Calculated properties

ScAlCO in P63mc by r²SCAN -> modulus of rigidity (G) 128 GPa, Young modulus 312 GPa
Ac4Rh3P in Pm-3m by r2SCAN+rVV10 -> bulk modulus 68 GPa, modulus of rigidity (G) 32 GPa, Young modulus 82 GPa
Si: silicon with 1 B and 3 N added, and 3 Si removed, structure 7c1ebe by PBEsol -> energy relative to the initial configuration -0.50 eV
(001) PbInF7 surface in P-1 by band alignment in G0W0 (on r2SCAN's bands) -> E_vac − E_VBM at the G0W0 level 12.33 eV, G0W0 electron affinity of the most stable surface 7.30 eV